Calculated properties

Hf₂PSe [R3m, #160], As_P center, As doping level: 25% by HSE12 -> density of states within about 0.4 eV of the Fermi level 0.454 states/eV per atom
Ni₁₀Sn₃ [P6₃/m, #176] by HSE03 -> density of states within about 0.4 eV of the Fermi level 0.714 states/eV per atom
Sn₆Ge₅Si [P3m1, #156], Ga_Sn center (site 4 of 6), substitution level 1/24 by r²SCAN+D3(BJ) (remark: doubtful: the average over energy may be far from the value at the Fermi level itself, and can even change the other way) -> density of states within about 0.4 eV of the Fermi level 0.119 states/eV per atom
TiNb₂ [I4/mmm, #139], Hf_Ti center, substitution level 1/9 by BEEF-vdW -> density of states within about 0.4 eV of the Fermi level 1.620 states/eV per atom